Calculated properties

Within r2SCAN+rVV10, the reaction phenol → OPh* + H* (by O-H scission, opening one of the surface's Si-O bonds) on methyl-terminated amorphous SiO2 with residual OH (2.8 Si-CH3 and 1.4 OH per nm²), a model of SiOCH (surface cell area 1.45 nm²) (remark: one patch of a glass that a learned potential made; the slab may have a lower form) is found to have a d_H-O (new bond, product state) of 0.97 Å and a d_O-Si (new bond, product state) of 1.63 Å.
The reaction BuPO3H2 → PC4H10O3* + H* (BuPO3H2 = butylphosphonic acid) on amorphous HfO2 surface with an OH density of 6.7 nm⁻² (surface cell area 1.19 nm²) was studied in r2SCAN+rVV10 (remark: one patch of a glass that a learned potential made), where its d_H-O (new bond, product state) equals 1.02 Å.
The reaction MoO2Br* + H2 → MoHOBr(OH)* on β-Si3N4(0001) with 6.0 OH and 6.0 NH per nm², carrying the product of O-H* + MoO2Br2 → O-MoO2Br* + HBr (surface cell area 1.50 nm²) was studied in r2SCAN+rVV10 (remark: the reference surface relaxed to a lower form; the slab has a lower form), where its d_H-O (new bond, product state) equals 0.98 Å and its d_Mo-H (new bond, product state) equals 1.69 Å.
Within r2SCAN+rVV10, the reaction BuPO3H2 → O2P(OH)Bu* + H* (by O-H scission; BuPO3H2 = butylphosphonic acid) on amorphous TiO2 with 4.1 OH per nm² (1.46 nm² cell) (remark: one patch of a glass that a learned potential made) is found to have a d_H-O (new bond, product state) of 0.97 Å and a d_O-Ti (new bond, product state) of 1.97 Å.
The reaction aniline → NHPh* + H* (by N-H scission) on m-ZrO2(-111) hydroxylated with 4.5 bridging OH nm⁻² (surface cell area 1.33 nm²) was studied in r2SCAN+rVV10, where its d_H-O (new bond, product state) equals 1.01 Å and its d_N-Zr (new bond, product state) equals 2.25 Å.
The reaction RuCp2 → C10H9Ru* + H* (by C-H scission, and then H2O leaves to the gas, taking the surface's OH with it; RuCp2 = bis(cyclopentadienyl)ruthenium) on Cu2O(100) with 5.6 bridging OH per nm² (a model of copper's native oxide) (1.43 nm² cell) was studied in r2SCAN+rVV10, where its d_H-O (new bond, product state) equals 1.00 Å and its d_C-Cu (new bond, product state) equals 1.86 Å.
The reaction RuO3(OH)* + H2 → RuHO2(OH)2* on TiN(111), with a full layer of O in the places of the next N, and H on one O in three, carrying the product of O-H* + RuO4 → O* and (RuO4·H)* (0.93 nm² cell) was studied in r2SCAN+rVV10 (remark: the reference surface relaxed to a lower form), where its d_H-O (new bond, product state) equals 0.97 Å and its d_Ru-H (new bond, product state) equals 1.55 Å.